Calculated properties

## GaH8N4Rb [P4/n, #85]
DFT-PBE results
remark: doubtful: it includes the strain energy of another functional's geometry
enthalpy of formation: -0.49 eV per atom

## GeO2Sn [Pmn21, #31]
DFT-PBE results
remark: doubtful
CBM effective mass: 0.50 m_e

## InS [Fm-3m, #225]
WC results
near-Fermi-level density of states (DOS, window half-width ≈ 0.2 eV): 0.486 states/eV per atom
mean Fermi velocity ⟨v_F⟩: 7.903 10⁵ m/s

## CoI4K2 [P21/m, #11], under biaxial strain of -0.8% in the (001) plane
SevenNet-l3i5 (machine-learned potential) results
average volume per atom: 42.9 Å3/atom

## Sn2FeNbO6 [P4/mmm], at 3 GPa
DFT-PBEsol results
near-Fermi-level density of states (DOS, window half-width ≈ 0.2 eV): 0.338 states/eV per atom
spin polarization around the Fermi energy: -65.02 %
largest single-site spin moment (m_max): 2.222 μ_B

## In6S2SeTe3, 2D sheet
DFT-r2SCAN results
calculated smallest valence-to-conduction band gap at the same k-point: 1.857 eV

## Cl4InNa [R-3m, #166]
WC results
calculated band-gap energy: 1.72 eV

## HfTiSi4 [Amm2]
DFT-PBEsol results
remark: doubtful
c-axis length: 13.88 Å

## Ag2TaNbO6 [R3], -1.5% biaxial strain in the (0001) plane
DFT-PBEsol results
total energy per atom referenced to zero strain: 4.351 meV atom⁻¹
direction-averaged in-plane stress σ_ip (positive for tension): -3.820 GPa

## Pb2W [P6222, #180]
DFT-PBE results
average volume per atom: 22.8 Å3/atom

## O6Sr2TiZr [I4/m, #87]
MACE-MPA-0+D3(BJ) (machine-learned potential) results
E − E(P4/mmm): -37.56 meV atom⁻¹

## MnNi2Pd2Pt3 [Cmmm, #65]
PET-OMat-S (machine-learned potential) results
G_H: 67.11 GPa
Young's modulus (Voigt–Reuss–Hill average): 176.6 GPa
polycrystalline Poisson's ratio ν (Hill average): 0.316
longitudinal wave speed c_L in a polycrystal: 4.188 km/s
transverse elastic wave velocity in the polycrystal: 2.174 km/s
elastic Debye temperature θ_D: 299.2 K